Calculated properties

With PET-OMAD-S (machine-learned potential), we obtain for Ga4Al2AsSb5 (C2) a K0 of 51 GPa.
With MS1, we obtain for H(O) (site 3 of 6) in delta′-strontium metasilicate (1 in 24) a total spin magnetic moment of the cell of 1.003 Bohr magnetons and a largest single-site spin moment (m_max) of 0.197 Bohr magnetons.
Calculations on a neutral Ba-on-Si antisite in trigonal BaSi2 (P-3m1) (54-atom cell, Si-rich) with hybrid DFT (HSE06) (remark: doubtful: it includes the strain energy of another functional's geometry) yield an E_form of 4.4 eV.
With DFT (r2SCAN), we obtain for a (0001)-oriented surface of Ta2Nb5 (R-3m) (6.6 Å film) an average nearest-neighbor distance of 2.674 angstrom, a film thickness (nucleus to nucleus) of 5.020 angstrom and a shortest nearest-neighbor distance of 2.510 angstrom.
Calculations on V(Cd)⁰ in Cs2CaCd2S4 (C2/m) (36-atom cell) with DFT (r2SCAN) (remark: doubtful: the moment doesn't fit the electron count, so bands are partly filled on this k-mesh) yield a total spin magnetic moment of the cell of 1.486 Bohr magnetons and a largest single-site spin moment (m_max) of 0.683 Bohr magnetons.
Calculations on Ga(Zn) in Ca3Cu2Zn2Sb4 (P-3m1) (1 in 6) with SevenNet-l3i5 (machine-learned potential) yield an energy of substitution of 0.2 eV.
Calculations on a (11-20)-oriented surface of RhNiSi4 (R-3m) (3.9 Å film) with DFT (r2SCAN) yield a specific surface energy of 1.4 J m-2.
With hybrid DFT (HSE06), we obtain for a neutral Nb vacancy in NbWMo2 (P4/mmm) (32-atom cell) a density of electronic states g(E) within roughly 0.4 eV on either side of the Fermi level of 0.514 states/eV per atom.